Q: What does PBEsol give for TiK₂Br₄I₂ (C2/m) (P = 1.5 GPa)?
A: The volume is 30.3 Å³ per atom.

Task: estimate the MS-B86bl result for Ni₂CrMg₅O₈ (P4/mmm).
Answer: net moment 0.45 μB per atom

Task: estimate the PBEsol result for SnPb₄Se₃Te₂ (R3m) (+1.5% (112̄0) biaxial strain).
Answer: volume 30.5 Å³ per atom

Q: What does HSE06 give for Al₃ScN₄ (P4̄3m)?
A: The computed smallest direct gap is 4.901 eV, the shear modulus (Hill average) is 88.93 GPa, the Young's modulus (Hill average) is 231.2 GPa, the elastic constant C11 is 260.9 GPa, the elastic constant C12 is 158.3 GPa and the elastic constant C44 is 128.5 GPa.

Task: estimate the LMBJ result for BaMg2P2 (I4/mmm).
Answer: computed band gap 1.31 eV

Q: What does r²SCAN give for RhCuZrMg (P4̄2m)?
A: The volume is 16.4 Å³ per atom.

Task: estimate the r2SCAN+rVV10 result for Mn2SbN (P-6m2) (remark: not the ground state; doubtful: it includes the strain energy of another functional's geometry).
Answer: energy of formation 0.03 eV per atom

Task: estimate the r²SCAN result for Rb₄SiO₄ (P1̄) (uniaxial strain ε = -2% along [100]).
Answer: lattice constant a 6.600 Å, lattice constant b 6.780 Å, lattice constant c 9.375 Å, density 4.020 g/cm³, mean distance to the nearest neighbour 2.140 Å and shortest distance from Rb to its first shell of neighbours 2.677 Å

Task: estimate the LDA result for In₃MgBa (I4̄m2).
Answer: volume 27.4 Å³ per atom

Task: estimate the GFN1-xTB (tight binding) result for In4GaN5 (I4/m) (-1.6% uniaxial strain along [100]).
Answer: volume 13.5 Å³ per atom

Q: What does HSE06 give for SnAuAg (F4̄3m)?
A: The density of states within about 0.2 eV of the Fermi level is 0.324 states/eV per atom and the mean Fermi velocity is 12.86 10⁵ m/s.

Q: What does PBEsol give for AlInBaO₄ (I4mm)?
A: The lowest optical phonon at the zone centre (negative if imaginary) is -116.9 cm⁻¹.